Formula  Symmetry  System  Method  Remark  Result
α-quartz SiO2  -  Ga-B pair (Ga(Si)–B(Si)), charge -1, spin 1/2, about C1 symmetry, nucleus: O with 1 B at 1.44 Å and 1 Si at 1.60 Å, 2.3 Å from the atom with the most spin  r2SCAN on HSE06 geometries  -  eQV_zz/h at the ¹⁷O nucleus -5.34 MHz; Voronoi spin population of the atom 0.093 electrons
m-HfO2  -  Cu substituting for Hf (Cu(Hf)), charge -1, spin 1, about C1 symmetry, nucleus: O with 1 Cu at 2.12 Å and 3 Hf at 2.13 to 2.23 Å, 2.12 Å from the atom with the most spin  r2SCAN on HSE06 geometries  the ground state is unsure  eQV_zz/h at the ¹⁷O nucleus -2.85 MHz; Voronoi spin population of the atom 0.105 electrons
alpha-Al2O3  -  Sn substituting for Al (Sn(Al)), charge 0, spin 1/2, about C3 symmetry, nucleus: O with 4 Al at 1.86 to 2.01 Å, 3.2 Å from the atom with the most spin, mean of 3 alike  r2SCAN on HSE06 geometries  this charge is never the stable one  eQV_zz/h at the ¹⁷O nucleus 2.09 MHz; Voronoi spin population of the atom 0.013 electrons
hafnon (HfSiO4)  -  P substituting for Si (P(Si)), charge -2, spin 1/2, about C1 symmetry, nucleus: O with 1 P at 1.80 Å and 2 Hf at 2.03 to 2.08 Å, 1.8 Å from the atom with the most spin  DD-PBE0 on HSE06 geometries  this charge is never the stable one; the sign means little, as η is near 1  eQV_zz/h at the ¹⁷O nucleus -2.97 MHz
bixbyite In2O3  -  N-N pair (N(O)–N(O)), charge +1, spin 1/2, about C2 symmetry, nucleus: O with 4 In at 2.13 to 2.24 Å, 2.77 Å from the atom with the most spin, mean of 2 alike  r2SCAN on HSE06 geometries  -  eQV_zz/h at the ¹⁷O nucleus 1.73 MHz; Voronoi spin population of the atom 0.027 electrons
m-ZrO2  -  zirconium–oxygen divacancy (v(Zr)–v(O)), charge -3, spin 1/2, on the O site with 3 Zr at a mean 2.09 Å, about C1 symmetry, nucleus: O with 4 Zr at 2.13 to 2.31 Å, 5.55 Å from the atom with the most spin  r2SCAN on HSE06 geometries  -  eQV_zz/h at the ¹⁷O nucleus -0.86 MHz; Voronoi spin population of the atom 0.007 electrons
InGaZnO4  No. 10  Ag substituting for Ga (Ag(Ga)), Ga and Zn ordered in rows, charge -1, spin 1/2, about Cs symmetry, nucleus: O with 1 Ga at 1.82 Å, 2 Zn at 1.92 to 2.13 Å and 1 Ag at 2.22 Å, 2.22 Å from the atom with the most spin, mean of 2 alike  PBEsol on HSE06 geometries  the sign means little, as η is near 1  eQV_zz/h at the ¹⁷O nucleus 2.82 MHz
wurtzite ZnO  P63mc  interstitial N, charge +2, spin 1/2, about Cs symmetry, nucleus: O with 4 Zn at 1.93 to 1.98 Å, 4.17 Å from the atom with the most spin, mean of 2 alike  DFT-HSE06  this charge is never the stable one; the sign means little, as η is near 1  eQV_zz/h at the ¹⁷O nucleus -0.38 MHz; η 0.99
ordered Hf0.5Zr0.5O2  No. 7  Fe substituting for Hf (Fe(Hf)), polar orthorhombic phase, Hf and Zr in alternate (001) planes, charge -1, spin 5/2, about C1 symmetry, nucleus: O with 1 Fe at 2.01 Å and 2 Zr at 2.02 to 2.15 Å, 2.01 Å from the atom with the most spin  r2SCAN on HSE06 geometries  -  eQV_zz/h at the ¹⁷O nucleus -2.16 MHz; Voronoi spin population of the atom 0.141 electrons
beta-Ga2O3  No. 12  P substituting for O (P(O)), charge 0, spin 1/2, on the O site with 3 Ga at a mean 1.91 Å, about Cs symmetry, nucleus: O with 4 Ga at 1.85 to 2.18 Å, 2.89 Å from the atom with the most spin  r2SCAN on HSE06 geometries  this charge is never the stable one  eQV_zz/h at the ¹⁷O nucleus -2.27 MHz; Voronoi spin population of the atom 0.023 electrons